Simulation summary

Compound; System; Method; Remark; Quadrupole coupling C_Q of ⁷¹Ga [MHz]
amorphous Ga-Zn oxide (Ga:Zn = 2:1); "Ga atom (bonded to 5 O; 3.63 Å from the defect) at an O vacancy (charge 0; the missing O was bonded to 2 Ga and 1 Zn; nearest metals Ga at 1.4 Å, Ga at 1.6 Å, Zn at 2.4 Å, Ga at 3.1 Å and Ga at 3.3 Å)"; HSE06 on r²SCAN geometries; "such values missed their lab check; a learned potential made the glass"; 12.0